First-principles data

α-cristobalite SiO2(101) with 4.9 single silanols per nm², reaction O-H* + V(NMe2)4 → O-V(NMe2)3* + HNMe2 (first ligand exchange), 1.63 nm² cell by ωB97M-V//r2SCAN+rVV10 (remark: r2SCAN+rVV10 missed its lab check on barriers; a lower path may exist) -> activation barrier relative to the adsorbed state 0.13 eV, transition state energy with respect to the isolated reactants -0.79 eV, Ea,rev (from adsorbed products) 0.55 eV, energetic span of the reaction path, desorption included (largest rise from any state to a later one) 0.28 eV